VGe in P213, no. 198 was studied in r²SCAN, where its volume equals 14.2 Å³/atom.